Computed values

crystal & symmetry & functional & remark & net magnetic moment μ [μB/atom] \\
\hline
CaMn$_{2}$O$_{4}$ marokite & - & r2SCAN+U+rVV10 & - & 0.00 \\
MnCoRh2 & Fm-3m & r2SCAN meta-GGA & the magnetic order is undecided & 0.16 \\
KAlSiS$_{4}$ & I-4 & HSE06 hybrid DFT & - & 0.00 \\
CsRb2K2Br5 & C2/m & r2SCAN+rVV10 & - & 0.00 \\
Ni3Ti-type ZrPt$_{3}$ & - & DFT (PBE) & - & 0.00 \\
K$_{2}$NiO$_{3}$ & C2/m & r2SCAN meta-GGA & - & 0.00 \\
V$_{5}$W$_{2}$Re & P4/mmm & r2SCAN meta-GGA & - & 0.00 \\
Li3FeF6 & C2 & r2SCAN+U & the magnetic order is undecided & 0.00 \\